DFT results

r2SCAN meta-GGA predicts that platinum(II) sulfate (space group P42/m) has a bulk elastic modulus of 37 GPa.
r2SCAN meta-GGA gives Ca2AuZn4Ge3 (space group P-4m2) a bulk elastic modulus of 74 GPa.
r2SCAN meta-GGA gives NiRhZnAl (space group F-43m) a bulk elastic modulus of 189 GPa.
r2SCAN meta-GGA gives Nb2W3Mo2 (space group C2/m) a bulk elastic modulus of 262 GPa.